Calculated properties

| compound | space group | case | functional | remark | result |
|---|---|---|---|---|---|
| Cu self-diffusion along the Σ5 (310)[001] symmetric tilt boundary in fcc Cu | - | - | DFT-PBEsol | the same calculation in r2SCAN missed its lab check | V_Cu migration barrier along [001] 0.49 eV; V_Cu migration barrier along [1-30] 0.58 eV; Em of the Cu self-interstitial along [001] 0.31 eV; Em of the Cu self-interstitial along [1-30] 0.73 eV |
| HF2⁻-induced splitting of the Si–Si linkage in Si(OH)3-SiH3 (a molecular model of silicon) in water with NH4⁺ present | - | 3 additional explicit water molecules, 1 M preassociated etchant, associative pathway | ωB97M-V/C-PCM//B3LYP-D4 | this method missed its lab check | Δ‡G at 25 °C (greatest increase from the reactants or any preceding local minimum) 83.0 kJ/mol; log10 of the Eyring rate constant per bond (s⁻¹) at 25 °C and 1 M preassociated etchant -1.8 |
| Al3Sc | Pm-3m | vacancy-mediated iron diffusion, substitutional on the Al site, paired with an Al vacancy, chemical potentials limited by the elemental phases or spontaneous vacancy formation, competing compounds neglected | DFT-r2SCAN | this method missed its lab check; diffusion in real samples may be far faster | Ea for diffusion, equilibrium cv, Al-rich 3.02 eV; Ea for diffusion, equilibrium cv, Sc-rich 2.37 eV |
| InGaZnO4 (amorphous) | - | nearest metal to an H on metal at interstitial H (charge -1) | HSE06 ΔSCF on r²SCAN geometries | not checked against measurements; a learned potential made the glass; without the cell's charged background, about 0.2 eV higher per unit of positive charge; some sites include a lasting rearrangement of the glass; most sites probably have a lower form | lowest Zn 2p chemical shift from the mean zinc binding energy in the defect-free film (30 sites where the atom is zinc) -0.62 eV; Zn 2p core-level shift (CLS) from the mean Zn 2p BE of the defect-free film, maximum across the 30 sites that are Zn 0.49 eV; mean Zn 2p binding-energy shift of the 18 sites coordinated by 3 O and 1 H, referenced to the mean for Zn in the defect-free film 0.01 eV; mean Zn 2p binding-energy shift of the 12 sites coordinated by 4 O and 1 H, referenced to the mean for Zn in the defect-free film -0.16 eV |
| gas-phase dissociative electron attachment e⁻ + SiH2(OMe)2 → SiH2(OMe)⁻ + OCH3 | - | - | ωB97M-V//ωB97X-D3(BJ) | not checked against measurements | thermochemical threshold Eth(0 K) 3.64 eV |
| an isolated pair of neutral H and W atoms | - | lowest electronic state found, head-on collision, by centre-of-mass energy | scalar-relativistic Hartree-Fock | not checked against measurements | minimum approach distance at an energy of 300 eV 0.3691 Å; minimum approach distance at an energy of 1000 eV 0.2223 Å; minimum approach distance at an energy of 3000 eV 0.1287 Å |
| Sn(NMe2)4 adsorbed on hydroxylated monoclinic HfO2(-111), with 2.3 terminal OH and 2.3 bridging OH per nm² | - | coverage 0.76 per nm², reacted: SnC8H25N4 (with H from the surface, on Hf and O) | r²SCAN+rVV10 | not checked against measurements; other products may be lower | reactive chemisorption energy, gas-phase reference (negative = exothermic) -2.81 eV |
| BH2I(a) → BH2(a) + I(a) on the Mo(321) facet | - | - | harmonic transition-state theory on optB88-vdW//rev-vdW-DF2 | the same calculation in rev-vdW-DF2 missed its lab check on barriers; no saddle was found on the path | log10 of the backward rate constant in site⁻¹ s⁻¹ at 300 °C and unit coverages 1.2; common logarithm of the reaction probability per molecule striking the surface from the gas at 300 °C 0.0 |
| transition state of the gas-phase ligand exchange MoH2Cp2 + AlI3 → MoHCp2I + AlHI2 | - | reaction path with 2S+1 = 1 | ωB97X-D3(BJ) | - | length of the forming Al–H bond 1.59 Å; Mayer bond index for the forming Al-H bond 0.77 |
| Pt2Sn3 | P63/mmc | r²SCAN geometry | PBEsol + Boltzmann transport with a constant mean free path | not checked against measurements | transverse orbital magnetoresistance ratio averaged over three axes for field times mean free path of 100 T nm 1.6 %; transverse orbital magnetoresistance ratio averaged over three axes for field times mean free path of 1000 T nm 43 %; orbital Δρ∥/ρ0 averaged over three axes at Bℓ = 100 T·nm 0.66 %; orbital Δρ∥/ρ0 averaged over three axes at Bℓ = 1000 T·nm 9.4 % |
| reaction cymene* + O* → cyclo[C(CH(CH3)2)CHCHC(CH2)CHCH]* + OH* on Ru(0001) | - | cymene: p-cymene | harmonic transition-state theory on RPBE//rev-vdW-DF2 | - | 200 °C forward rate constant per site at unit coverages, log10(k/s⁻¹) 1.3; 300 °C forward rate constant per site at unit coverages, log10(k/s⁻¹) 3.4; 400 °C forward rate constant per site at unit coverages, log10(k/s⁻¹) 4.9; log10 of the backward rate constant in site⁻¹ s⁻¹ at 300 °C and unit coverages 4.5 |
| SiC | P63mc | Al_Si at the C-core 30° Shockley partial in the basal plane, 4H polytype, Burgers vector 1/3⟨1-100⟩, line along ⟨11-20⟩, glide plane (0001), core structure: glide set, with its core atoms paired along the line, one defect per 12.3 Å of line | HSE06 on r²SCAN geometries | not checked against measurements | stable q (core site, EF − EV = Eg/2) -1 e; thermodynamically stable defect charge state in bulk, midgap Fermi level -1 e; (0/-1) transition level above the bulk valence band maximum for the defect at the dislocation core 0.60 eV |
| surface-bound AlCl2I on aluminum-terminated Al3Ta(110) | - | - | rev-vdW-DF2 | this method missed its lab check on binding energies | harmonic ΔG_ads at 200 °C, 10 Pa -1.09 eV; harmonic ΔG_ads at 300 °C, 10 Pa -0.82 eV; harmonic ΔG_ads at 400 °C, 10 Pa -0.55 eV |
| isolated neutral Na–Pt atom pair | - | lowest electronic state obtained, classical binary collision, repulsive part of the potential only, energy in the centre-of-mass frame | scalar-relativistic CCSD(T) | not checked against measurements; less sure, as one determinant describes the pair poorly | momentum-transfer cross section at 300 eV 2.24 Å²; momentum-transfer cross section at 1000 eV 1.15 Å² |
| Ir(CH2CHCH2)(CO)2* → Ir(CH2CHCH2)(CO)* + CO* step on the Si-terminated IrSi(011) surface, indexed with b < a < c | - | - | r²SCAN+rVV10//rev-vdW-DF2 | the same calculation in rev-vdW-DF2 missed its lab check; the barrier may be too low, as DFT didn't follow the whole path | forward barrier Ea,fwd, referenced to the adsorbed reactant 0.76 eV |
| gaseous YCp3(PH3) | - | - | PBE0-D3(BJ) | - | shortest center-to-ligand Y-C distance 2.673 Å; longest Y-C bond length, centre to ligand 2.728 Å; Y-P bond distance, center to ligand 2.865 Å; intrinsic atomic orbital charge on the central Y 1.06 e; Bader charge of the central Y atom 1.91 e |
| W(110) with a (2×1) overlayer of 0.5 ML O in threefold hollow sites | - | (dimethylamino)trimethylsilane adsorbed, simulation cell cross-section 1.13 nm² | r²SCAN+rVV10 | not checked against measurements | adsorption energy for molecular (undissociated) adsorption, negative if favourable -0.85 eV |
| Co | Fm-3m | vacancy-trapped nitrogen, ferromagnetic host, nitrogen adjacent to 5 cobalt atoms, counting the energy to form the vacancy, supplied by NH3 giving off H2 | RPBE | not checked against measurements | solution energy without ZPE correction 2.82 eV; solution energy E_sol including zero-point energy 2.41 eV |
| Σ3 (11-1)/(-1-15) [1-10] asymmetric tilt grain boundary in aluminum, fcc phase | - | - | PBEsol + Landauer transport | the same calculation in r2SCAN missed its lab check | RA product 0.221 fΩ m²; ⟨R⟩ for electrons impinging from the (11-1) grain 23.2 %; ⟨R⟩ for electrons impinging from the (-1-15) grain 26.5 %; Landauer conductance per unit area 1.127 ×10¹⁵ S/m² |
| 2×2 Ga adatom structure of clean GaN(0001) | - | reaction N2H4(g) → N2H3* + H* (dissociative adsorption; N2H3 goes to the Ga rest atom and H to the Ga adatom) at an adatom and the nearest rest atom (bare Ga and bare Ga), periodic surface cell, 1.05 nm² | r²SCAN+rVV10 | this method missed its lab check on barriers | activation energy with respect to the adsorbed reactant 1.12 eV; ETS relative to separated reactants -0.78 eV; barrier for the reverse reaction 0.61 eV |
| conversion of surface-bound BH3 to surface-bound BH2 and one H adatom on Rh(111) with acac preadsorbed at an areal density of 1.3 nm⁻² | - | 1.57 nm² cell, acac: acetylacetonate | rev-vdW-DF2 | - | B-H separation at the saddle point for the dissociating bond 2.02 Å; absolute value of the transition-state imaginary frequency, frozen slab 212 cm^-1; net charge on the adsorbate at the saddle point (Bader partitioning) 0.07 e; zero-point energy correction to the forward activation energy -0.06 eV |
| the gas-phase reaction TeH(OtBu) → Te + tBuOH | - | - | PBE0-D3(BJ) | not checked against measurements; the products need a change of spin | ΔH‡ (298 K), one step 153.8 kJ/mol; molar entropy of activation for one step at 298 K and 1 bar -4 J/(mol K) |
| Pd | Fm-3m | interstitial sulfur (S_i) diffusion, S2 atmosphere at 1 bar, treated as a dilute solid solution with no compound precipitation | r²SCAN+rVV10 + harmonic transition-state theory on rescaled r²SCAN geometries and vibrations | not checked against measurements; run without spin, though r2SCAN would give the crystal moments; beyond the dilute limit, so only a formal value | common logarithm of the permeability coefficient in atoms per metre per second at 100 °C 9.5; common logarithm of the permeability coefficient in atoms per metre per second at 400 °C 13.1 |
| surface decomposition of SiHF2* to SiHF* + F* on the Si termination of TaSi2(10-12) | - | - | RPBE//rev-vdW-DF2 | the surface itself rearranges | forward barrier Ea,fwd, referenced to the adsorbed reactant 0.32 eV |